DFT results

Calculations on a vacant oxygen site complexed with germanium incorporated on the lanthanum sublattice in hexagonal La2O3 in P-3m1 (charge 0, spin 1/2, on the O site with 4 La at a mean 2.39 Å, about Cs symmetry, nucleus: La with 7 O at 2.34 to 2.94 Å, 3.89 Å from the atom with the most spin, mean of 2 alike) with HSE06 (remark: this charge is never the stable one; the isotropic part lacks core polarization) yield an isotropic part of the ¹³⁹La hyperfine tensor of 7.86 MHz and an axial component T of the ¹³⁹La A-tensor (A∥ = a_iso + 2T) of 2.47 MHz.